formula	symmetry	functional	effective mass of electrons [m_e]
Rb3CO3F	P63/m	SG4	0.55
BaAgSi2P3	P2_1/m, no. 11	TASK	0.46
SrCaBr4	Cmmm, no. 65	PBEsol	0.39
LiZn2GaS4	I-42m, no. 121	r2SCAN	0.25
SrY2O4	Cmcm	r2SCAN	0.72
Mg2CdHgSSe3	Amm2, no. 38	r2SCAN	0.16
Na2TlPSe4	I-42m, no. 121	AM05	1.45
Cs2Pd2PtSe4	Fmmm	PBEsol	1.08